Zr4Ta2SiC4 (C2/m) was studied in AM05 (remark: doubtful: it includes the strain energy of another functional's geometry), where its excess enthalpy over a mechanical mixture of C2/m Zr₄Ta₂C₅ and C2/m Zr₄Ta₂Si₅ equals 162.2 meV per atom.